Simulation summary

1. Sr$_{2}$BaIn intermetallic [P4mm]: SevenNet-0 (machine-learned potential) bulk modulus B$_{0}$ 18 GPa
2. ZnIn2SnN4 [Pmm2]: DFT (PBEsol) bulk modulus B$_{0}$ 137 GPa
3. lithium calcium chloride LiCaCl$_{3}$ [R3c]: SevenNet-0 (machine-learned potential) bulk modulus B$_{0}$ 18 GPa
4. Cu$_{2}$MgTiS$_{2}$Se$_{2}$ [Fmm2]: DFT (PBEsol) bulk modulus B$_{0}$ 73 GPa
5. Pd$_{5}$AuIn$_{2}$ intermetallic [I4/mmm]: DFT (PBEsol) bulk modulus B$_{0}$ 170 GPa
6. ordered Ba$_{0.25}$Sr$_{0.5}$Ca$_{0.25}$Se$_{0.75}$S$_{0.25}$ [Pm]: DFT (PBEsol) bulk modulus B$_{0}$ 47 GPa
7. Pt$_{2}$Pd$_{2}$Zn intermetallic [Immm]: PET-OMat-S (machine-learned potential) bulk modulus B$_{0}$ 180 GPa
8. ordered Hf$_{0.2}$Ti$_{0.8}$S$_{0.8}$Se$_{1.2}$ [P3m1]: rVV10 bulk modulus B$_{0}$ 38 GPa
9. AgIr$_{2}$CuAl$_{4}$ intermetallic [P4mm]: DFT (PBEsol) bulk modulus B$_{0}$ 162 GPa
10. Y3Zr2TiN6 [C2/m]: DFT (PBEsol) bulk modulus B$_{0}$ 218 GPa
11. Ti$_{3}$Ir$_{2}$NiInAl$_{2}$ [Amm2]: SevenNet-l3i5 (machine-learned potential) bulk modulus B$_{0}$ 153 GPa
12. Ba$_{2}$HgTe$_{2}$F$_{2}$ [P$\bar{4}$m2]: SevenNet-0 (machine-learned potential) bulk modulus B$_{0}$ 32 GPa
13. YScCTe [P-6m2]: DFT (PBEsol) bulk modulus B$_{0}$ 100 GPa
14. AuAsO4 [C2/c]: DFT (PBEsol) (remark: doubtful: it relaxed to a cell whose proportions differ from the given one's by over 8%) bulk modulus B$_{0}$ 26 GPa
15. ordered Mg$_{0.5}$Cd$_{0.25}$Zn$_{0.25}$Te [P$\bar{4}$2m]: SevenNet-0 (machine-learned potential) bulk modulus B$_{0}$ 36 GPa
16. ordered Cs$_{0.5}$Rb$_{1.5}$Te [P$\bar{4}$m2]: HSEsol bulk modulus B$_{0}$ 13 GPa